Calculated properties

aqueous-phase [Ni(C₂H₈N₂)₂(H₂O)₂]2+ (octahedral, triplet, ligand bound by 4 amine N; ligand, in any protonation state: ethylenediamine) was studied in B3LYP-D4/C-PCM with no outer waters, where its length of the O–H bond to the most positive H atom equals 0.971 angstrom, its zero-point energy equals 733.2 kJ/mol and its coordination number of the Ni center equals 6.